{"compound": "rhombohedral La8GeAs3Se4", "space_group": "R-3m", "system": "(10-11) slab, terminated by a half layer of La over GeAsSe2, 4 La and As2Se2", "method": "r2SCAN+rVV10", "work function [eV]": 2.1}